single platinum atom on the (110) face of niobium
functional: r2SCAN+rVV10
shortest distance to an Nb atom at the transition state of the lowest-barrier hop: 2.49 Å
height above the topmost atom of the clean surface at the saddle point of the lowest-barrier hop: 1.91 Å
Bader charge at the saddle point of the lowest-barrier hop: -1.02 e
adatom spin moment magnitude (Hirshfeld) at the lowest-barrier hopping saddle point: 0.00 Bohr magnetons